| formula | symmetry | case | method | remark | result |
|---|---|---|---|---|---|
| Sc2Ge | #164 | - | HISS | - | theoretical band gap 0.0 eV |
| TiAg2Au | #139 | - | PBEsol | - | longitudinal speed of sound in a polycrystal 4.218 km/s; transverse speed of sound in a polycrystal 2.009 km/s; elastic Debye temperature 264.8 K |
| W2N | P63/mmc | - | HSEsol | - | volume 12 Å³ per atom |
| Pb2MgSnS4 | #25 | cell parameters taken from Pb2CdSnS4 | HISS | - | theoretical band gap 0.3 eV |
| CrAsS4 | #12 | - | r²SCAN+rVV10 | without LO-TO splitting | highest zone-center phonon 379 cm⁻¹ |
| CsPbGaCl6 | #149 | - | PBEsol | without LO-TO splitting | highest zone-center phonon 267 cm⁻¹ |
| SrPd | R-3m | - | PET-MAD-S 1.6 (machine-learned potential) | without LO-TO splitting | highest zone-center phonon 192 cm⁻¹ |
| LaYRu4 | #216 | - | SevenNet-0 (machine-learned potential) | - | lowest optical phonon at the zone centre (negative if imaginary) -81.37 cm⁻¹ |